Calculated properties

Compound & Space group & Functional & dNN(Cu–Cu) [Å] & dNN(Sc–Cu) [Å] & dNN(Pd–Cu) [Å] & dNN(Sc–Pd) [Å] \\
\hline
Cu3Pd2Sc4 & C2/m & r2SCAN meta-GGA & 2.42 & 2.60 & 2.71 & 2.74 \\